crystal, system, method, remark, result
amorphous porous organosilicate (SiCOH) with a 2:3 molar ratio of methyl groups to silicon (Si27C18O45H54 structural model), "reaction Si-O + H2S → Si-SH + H-O of one molecule with one Si-O bond, at one 1.63 Å bond picked for a low transition state, with the attacked Si bonded to 3 O and 1 C, and the leaving O to 2 Si at an angle of 144° to the bond", transition-state theory on r²SCAN+rVV10, "not checked against measurements; the glass is a bond-switching model; rough, as the saddle's unstable mode wasn't resolved; no tunnelling or back reaction", "log10 of the prefactor in s⁻¹ (including the zero-point term, 900 °C) 10.9"
amorphous hydrogenated silicon with 10 at.% hydrogen content (simulated as H12Si108), "reaction Si-Si + H2S → Si-SH + H-Si of one molecule with one Si-Si bond, at one 2.36 Å bond picked as typical, with the attacked Si bonded to 4 Si, and the leaving Si to 4 Si at angles of 88°, 102° and 111° to the bond", transition-state theory on r²SCAN+rVV10, "not checked against measurements; a learned potential made the glass; other bonds change too; includes the molecule's move from another atom, where it may react more easily; no tunnelling or back reaction", "log10 of the prefactor in s⁻¹ (including the zero-point term, 25 °C) 15.0; log10 of the rate constant in s⁻¹ (once the molecule is beside the bond, 400 °C) 10.8; log10 of the prefactor in s⁻¹ (including the zero-point term, 400 °C) 14.1; log10 of the rate constant in s⁻¹ (once the molecule is beside the bond, 900 °C) 12.0; log10 of the prefactor in s⁻¹ (including the zero-point term, 900 °C) 13.9"
amorphous phase of WO3, "reaction W-O + HCl → W-Cl + H-O of one molecule with one W-O bond, at one 1.7 Å bond picked for a low transition state, with the attacked W bonded to 5 O, and the leaving O to 1 W", transition-state theory on r²SCAN+rVV10, "not checked against measurements; a learned potential made the glass; other bonds change too; its cells are open ones, with large voids; rough, as the saddle's unstable mode wasn't resolved; the attacked bond doesn't fully break; no tunnelling or back reaction", "log10 of the prefactor in s⁻¹ (including the zero-point term, 25 °C) 12.5; log10 of the prefactor in s⁻¹ (including the zero-point term, 400 °C) 11.9; log10 of the prefactor in s⁻¹ (including the zero-point term, 900 °C) 11.8"
amorphous phase of HfAl2O5, "reaction Hf-O + H2 → Hf-H + H-O of one molecule with one Hf-O bond, at one 2.11 Å bond picked as typical, with the attacked Hf bonded to 8 O, and the leaving O to 2 Al and 1 Hf at angles of 106° and 113° to the bond", transition-state theory on r²SCAN+rVV10, not checked against measurements; a learned potential made the glass; other bonds change too; the attacked bond doesn't fully break; no tunnelling or back reaction, "log10 of the prefactor in s⁻¹ (including the zero-point term, 25 °C) 13.6; log10 of the prefactor in s⁻¹ (including the zero-point term, 400 °C) 13.1; log10 of the prefactor in s⁻¹ (including the zero-point term, 900 °C) 12.9"
amorphous phase of As2Se3, "reaction As-Se + H2 → As-H + H-Se of one molecule with one As-Se bond, at one 2.44 Å bond picked for a low transition state, with the attacked As bonded to 3 Se, and the leaving Se to 2 As at an angle of 84° to the bond", transition-state theory on r²SCAN+rVV10, not checked against measurements; a learned potential made the glass; other bonds change too; no tunnelling or back reaction, "log10 of the prefactor in s⁻¹ (including the zero-point term, 900 °C) 11.9"
sp²-bonded amorphous BN, "reaction B-N + H2S → B-SH + H-N of one molecule with one B-N bond, at one 1.42 Å bond picked as typical, with the attacked B bonded to 3 N, and the leaving N to 3 B at angles of 102° and 115° to the bond", transition-state theory on r²SCAN+rVV10, not checked against measurements; the glass is a bond-switching model; the attacked bond doesn't fully break; no tunnelling or back reaction, "log10 of the prefactor in s⁻¹ (including the zero-point term, 900 °C) 12.8"
amorphous SiOCN with 11 at.% H (Si40O40N18C10H14 model), "reaction Si-O + H2S → Si-SH + H-O of one molecule with one Si-O bond, at one 1.63 Å bond picked for a low transition state, with the attacked Si bonded to 4 O, and the leaving O to 2 Si at an angle of 156° to the bond", transition-state theory on r²SCAN+rVV10, not checked against measurements; the glass is a bond-switching model; no tunnelling or back reaction, "log10 of the prefactor in s⁻¹ (including the zero-point term, 25 °C) 10.8; log10 of the rate constant in s⁻¹ (once the molecule is beside the bond, 400 °C) -1.2; log10 of the rate per bond in s⁻¹ (in equilibrium with the gas at 1 bar, 400 °C) -3.0; log10 of the prefactor in s⁻¹ (including the zero-point term, 400 °C) 10.4; log10 of the rate constant in s⁻¹ (once the molecule is beside the bond, 900 °C) 3.6; log10 of the rate per bond in s⁻¹ (in equilibrium with the gas at 1 bar, 900 °C) 0.5"
amorphous phase of Zr2Al2O7, "reaction Al-O + H2 → Al-H + H-O of one molecule with one Al-O bond, at one 2.08 Å bond picked as typical, with the attacked Al bonded to 5 O, and the leaving O to 2 Al and 2 Zr at angles of 91°, 94° and 109° to the bond", transition-state theory on r²SCAN+rVV10, not checked against measurements; a learned potential made the glass; other bonds change too; a higher saddle may lie on the way; no tunnelling or back reaction, "log10 of the prefactor in s⁻¹ (including the zero-point term, 25 °C) 12.9; log10 of the prefactor in s⁻¹ (including the zero-point term, 400 °C) 12.8; log10 of the prefactor in s⁻¹ (including the zero-point term, 900 °C) 12.6"